Calculated properties

According to DFT (r2SCAN), Sc-substituted wurtzite GaN (41.7% cation-site substitution) ((0001) film at +3% biaxial strain, one quasi-random Ga28Sc20N48 cell, uniform polarization reversal through the layered hexagonal structure) has a spontaneous polarization (half the charge switched along c) of 92.1 μC/cm².
According to ωB97M-V//ωB97X-D3(BJ), the gas-phase dissociative electron attachment e⁻ + WH2F4 → WH2F3 + F⁻ (remark: not checked against measurements) has a thermochemical threshold energy at 0 K of 1.45 eV.
According to HSE06-D3(BJ)//r2SCAN+rVV10, the reaction SiMe3(NMe2) → SiC5H15N(H)* (in which the surface's O-H bond parts, with what it took from the surface in brackets; SiMe3(NMe2) = (dimethylamino)trimethylsilane) on hydroxylated rutile SnO2(110), with 4.7 terminal OH and 4.7 bridging OH per nm² (1.29 nm² cell) (remark: not checked against measurements; sensitive to the slab's thickness) has a reaction energy (from the separated reactants to the adsorbed products) of -1.01 eV.
At the LAK on r2SCAN geometries level, an O atom (neighbours Ga at 1.82 Å (which has 4 O), Zn at 1.92 Å (4 O), In at 2.15 Å (4 O); 2.68 Å from the defect) at an O vacancy (charge +2; the missing O was bonded to 2 Ga and 1 Zn; nearest metals Zn at 2.6 Å, Ga at 3.0 Å, Zn at 3.1 Å, Ga at 3.1 Å and In at 3.1 Å) in In-Ga-Zn oxide (amorphous, 1:1:4 metal atomic ratio) (remark: such values missed their lab check; a learned potential made the glass; includes a lasting rearrangement of the glass) shows a quadrupole coupling C_Q of ¹⁷O of 4.18 MHz and a field-gradient asymmetry η of 0.28.